Computed values

copper dialuminide (CuAl$_2$) in I4/mcm, cleavage fracture on (101) planes, C16 structure, cleaved between layers 1.20 Å apart, both surfaces Al-terminated by RPBE on rescaled r2SCAN geometries (remark: not checked against measurements) => relaxed work of separation (both faces together, in the 1×1 cell) 1.992 J/m², rigid work of separation (both faces together, unrelaxed) 2.09 J/m², peak traction (in rigid separation, estimated at r2SCAN's peak opening) 14.1 GPa
barium zirconate (BaZrO$_3$) in Pm-3m, cleavage fracture on (110) planes, ideal cubic perovskite, cut sharing one atomic plane between the two sides, O terminating both halves by HSE06 on r2SCAN geometries (remark: not checked against measurements) => relaxed work of separation (both faces together, in the 1×1 cell) 2.57 J/m²
aluminum nitride (AlN) in P6$_3$mc, cleavage fracture on (0001) planes, wurtzite, cleaved between planes 1.90 Å apart, Al-terminated on one face and N-terminated on the other by r2SCAN (remark: not checked against measurements; may depend on the slab's thickness) => relaxed work of separation (both faces together, in the 1×1 cell) 7.49 J/m², rigid work of separation (both faces together, unrelaxed) 7.96 J/m², rigid work of separation per broken bond 4.15 eV
SiO2 in P41212, cleavage on the (001) plane, α-cristobalite structure, cut between atomic planes 0.79 Å apart, with O outermost on both sides by r2SCAN (remark: not checked against measurements; may depend on the slab's thickness; the slab may have begun to change phase, so it may depend on the thickness) => relaxed work of separation (both faces together, in the 1×1 cell) 4.41 J/m²
TaAl3 in I4/mmm, cleavage on the (101) plane, D022 structure, with a stepped cut in a cell of 5.04 × 7.40 Å at 73° by PBEsol on rescaled r2SCAN geometries (remark: not checked against measurements; may be of another magnetic state) => relaxed work of separation (both faces together, for the lowest structure found in r2SCAN) 4.13 J/m²
hafnium oxide (HfO$_2$) in Pca2$_1$, cleavage fracture on (100) planes, polar orthorhombic structure, axes b < c < a, cut between atomic planes 0.17 Å apart, with O outermost on both sides, reconstructed in a cell of 7.13 × 7.13 Å by HSE06 on r2SCAN geometries (remark: not checked against measurements; may depend on the slab's thickness; not fully relaxed) => relaxed work of separation (both faces together, for the lowest structure found in r2SCAN) 3.03 J/m²
iridium (Ir) in Fm-3m, cleavage fracture on a (111) plane decorated with Li_Ir substitutional defects, Li coverage 3.91 atoms nm⁻² or 1 per 4 primitive 1×1 cells, no net cell charge, cleavage through a 2.22 Å interlayer gap by RPBE on rescaled r2SCAN geometries (remark: not checked against measurements) => relaxed work of separation (both faces together) 4.16 J/m²
Mo in Im-3m, cleavage through a sheet of Al on Mo sites in the (100) plane, 2.52 Al per nm² or 1 per 4 primitive cells of the plane, neutral cell, cut between atomic planes 1.58 Å apart by PBEsol on rescaled r2SCAN geometries (remark: not checked against measurements; may be of another magnetic state) => relaxed work of separation (both faces together) 6.53 J/m²
vanadium carbide (VC) in Fm-3m, cleavage fracture on (110) planes, 4.14 Å × 5.86 Å simulation cell, separated along a stepped cut by RPBE on rescaled r2SCAN geometries (remark: not checked against measurements; the slab has begun to turn into another phase) => relaxed work of separation (both faces together, for the lowest structure found in r2SCAN) 3.57 J/m²
rhodium (Rh) in Fm-3m, cleavage fracture on a (111) plane decorated with Pt_Rh substitutional defects, Pt coverage 4.0 atoms nm⁻² or 1 per 4 primitive 1×1 cells, no net cell charge, cleavage through a 2.19 Å interlayer gap by r2SCAN+rVV10 on r2SCAN geometries (remark: not checked against measurements; r2SCAN probably overstates the clean faces' magnetism) => relaxed work of separation (both faces together) 5.08 J/m²
zirconia (ZrO$_2$) in P4$_2$/nmc, cleavage fracture on (001) planes, tetragonal polymorph, symmetric O termination, cut between layers 0.56 Å apart by PBEsol on rescaled r2SCAN geometries (remark: not checked against measurements) => relaxed work of separation (both faces together, in the 1×1 cell) 2.69 J/m², rigid work of separation (both faces together, unrelaxed) 2.91 J/m², peak traction (in rigid separation, estimated at r2SCAN's peak opening) 24.1 GPa
copper (Cu) in Fm-3m, cleavage fracture on a (111) plane decorated with Sn_Cu substitutional defects, tin sheet concentration 18.09/nm², equivalent to 1 in each primitive planar cell, neutral supercell, split at an interlayer distance of 2.06 Å by r2SCAN (remark: not checked against measurements) => relaxed work of separation (both faces together) 1.257 J/m²
strontium oxide (SrO) in Fm-3m, cleavage fracture on (210) planes, 5.16 Å × 11.54 Å simulation cell, separated along a stepped cut by r2SCAN+rVV10 on r2SCAN geometries (remark: not checked against measurements; may depend on the slab's thickness) => relaxed work of separation (both faces together, for the lowest structure found in r2SCAN) 2.08 J/m²
MoC in P-6m2, cleavage on the (0001) plane, WC-type structure, with a stepped cut in a cell of 5.82 × 5.82 Å at 60° by RPBE on rescaled r2SCAN geometries (remark: not checked against measurements) => relaxed work of separation (both faces together, for the lowest structure found in r2SCAN) 5.71 J/m²
Cu$_3$Sn in Pmmn, cleavage fracture on (010) planes, orthorhombic D0a with b < c < a, 2.14 Å plane spacing across the cut, Cu+Sn-terminated on both sides by RPBE on rescaled r2SCAN geometries (remark: not checked against measurements) => relaxed work of separation (both faces together, in the 1×1 cell) 1.481 J/m², rigid work of separation (both faces together, unrelaxed) 1.602 J/m², peak traction (in rigid separation, estimated at r2SCAN's peak opening) 13.2 GPa
tin disulfide (SnS$_2$) in P-3m1, cleavage fracture on (0001) planes, 1T, fracture plane between atomic planes 3.03 Å apart, S termination on both cleaved faces by r2SCAN+rVV10 (remark: not checked against measurements) => relaxed work of separation (both faces together, in the 1×1 cell) 0.280 J/m², rigid work of separation (both faces together, unrelaxed) 0.280 J/m², peak traction (in rigid separation) 1.29 GPa, opening at the peak traction 0.8 Å